DFT results

monoclinic WZrBaN4 [No. 11]
functional: r²SCAN+SOC
energy of formation: -1.14 eV per atom

rhombohedral AlZn3Y4 [No. 166]
functional: TM
remark: doubtful: it includes the strain energy of another functional's geometry
energy of formation: -0.36 eV per atom

orthorhombic Sn3Nb4Ca4Ge [No. 38]
functional: PET-MAD-S 1.6 (machine-learned potential)
energy of formation: -0.41 eV per atom

HgIn4As4Se [R3m]
functional: HSE06
energy of formation: -0.36 eV per atom

In3Se2 [R-3m]
functional: r2SCAN
energy of formation: -0.48 eV per atom

rhombohedral cobalt trichloride [No. 148], freestanding sheet, number of layers: 1
functional: LDA
remark: doubtful: it includes the strain energy of another functional's geometry
energy of formation: -0.86 eV per atom

tetragonal Ga2Co2Y [No. 139]
functional: PBEsol
energy of formation: -0.45 eV per atom

orthorhombic Sn3PbTe4 [No. 65]
functional: LDA
energy of formation: -0.29 eV per atom